First-principles data

[detailed balance with unit sticking on optB88-vdW//rev-vdW-DF2] CH3CH(CH3)NH2 adsorbed on Al/Cu-terminated η2-CuAl(001) (axes b < c < a) (remark: the same calculation in rev-vdW-DF2 missed its lab check on binding energies): log10(k_des/s⁻¹) at 200 °C = 1.9, log10(k_des/s⁻¹) at 300 °C = 4.5, log10(k_des/s⁻¹) at 400 °C = 6.3
[detailed balance with unit sticking on rev-vdW-DF2] Al(N(CH3)2)2(iPr-amd) adsorbed on Al/Cu-terminated θ-CuAl2(101), iPr-amd: N,N'-diisopropylacetamidinate (remark: this method missed its lab check on binding energies): log10(k_des/s⁻¹) at 200 °C = 2.4, log10(k_des/s⁻¹) at 300 °C = 5.8, log10(k_des/s⁻¹) at 400 °C = 8.2
[detailed balance with unit sticking on rev-vdW-DF2] AlHBr₂ on the Al-terminated (110) surface of D0₂₃ ZrAl₃ (remark: this method missed its lab check on binding energies): log10(k_des/s⁻¹) at 200 °C = -7.0, log10(k_des/s⁻¹) at 300 °C = -2.8, log10(k_des/s⁻¹) at 400 °C = 0.1
[detailed balance with unit sticking on r2SCAN+rVV10//rev-vdW-DF2] atomic I adsorbed on Pt(111) (remark: the same calculation in rev-vdW-DF2 missed its lab check on binding energies): log10(k_des/s⁻¹) at 200 °C = -19.9, log10(k_des/s⁻¹) at 300 °C = -13.9, log10(k_des/s⁻¹) at 400 °C = -9.8
[detailed balance with unit sticking on r2SCAN+rVV10//rev-vdW-DF2] Al(CH3CH(CH2)CH3)F2 adsorbed on Al-terminated Ni2Al3(10-11) (remark: the same calculation in rev-vdW-DF2 missed its lab check on binding energies): log10(k_des/s⁻¹) at 200 °C = -9.7, log10(k_des/s⁻¹) at 300 °C = -4.9, log10(k_des/s⁻¹) at 400 °C = -1.5
[detailed balance with unit sticking on rev-vdW-DF2] chd adsorbed on Si/Ti-terminated Ti5Si3(0001), chd: 1,3-cyclohexadiene (remark: this method missed its lab check on binding energies; the program warned about an electronic state): log10(k_des/s⁻¹) at 200 °C = -8.3, log10(k_des/s⁻¹) at 300 °C = -3.6, log10(k_des/s⁻¹) at 400 °C = -0.3
[detailed balance with unit sticking on RPBE//rev-vdW-DF2] Rh(100) with adsorbed AlF (remark: the same calculation in rev-vdW-DF2 missed its lab check on binding energies): log10(k_des/s⁻¹) at 200 °C = -17.5, log10(k_des/s⁻¹) at 300 °C = -11.7, log10(k_des/s⁻¹) at 400 °C = -7.7
[detailed balance with unit sticking on rev-vdW-DF2] CO/HfSi(210) adsorption system (Si-terminated surface, crystal axes chosen so that b < c < a) (remark: this method missed its lab check on binding energies): log10(k_des/s⁻¹) at 200 °C = 1.8, log10(k_des/s⁻¹) at 300 °C = 4.3, log10(k_des/s⁻¹) at 400 °C = 6.0
[detailed balance with unit sticking on rev-vdW-DF2] adsorbed CH₃CHNCH₃ on Ni–Si-terminated NiSi(010) (lattice constants ordered b < a < c) (remark: this method missed its lab check on binding energies): log10(k_des/s⁻¹) at 200 °C = -4.3, log10(k_des/s⁻¹) at 300 °C = -0.3, log10(k_des/s⁻¹) at 400 °C = 2.4
[detailed balance with unit sticking on optB88-vdW//rev-vdW-DF2] EtCpH adsorbed on Al-terminated NiAl(100), EtCpH: 1-ethylcyclopentadiene (remark: the same calculation in rev-vdW-DF2 missed its lab check on binding energies): log10(k_des/s⁻¹) at 200 °C = -10.6, log10(k_des/s⁻¹) at 300 °C = -5.4, log10(k_des/s⁻¹) at 400 °C = -1.8
[detailed balance with unit sticking on RPBE//rev-vdW-DF2] AlH₂F(ads) on RuAl(110) with Al/Ru termination (remark: the same calculation in rev-vdW-DF2 missed its lab check on binding energies): log10(k_des/s⁻¹) at 200 °C = -18.1, log10(k_des/s⁻¹) at 300 °C = -12.1, log10(k_des/s⁻¹) at 400 °C = -8.0